Simulation summary

Calculations on S diffusion along the coincidence interface of Mo(001) with TiN(001) (matched at 8:9 surface cells, rotated by 45°, TiN strained by -0.7% and -0.7%) with RPBE (remark: the same calculation in r2SCAN missed its lab check; an idealized interface) yield an energy penalty for substitutional occupancy by S relative to its most stable state there of 0.00 eV, a relative stability of the S_Mo–V_Mo pair (energy above the most stable S state there) of 0.09 eV and a ΔE_int for S (interstitial or interstitialcy, relative to the most stable S state there) of 0.48 eV.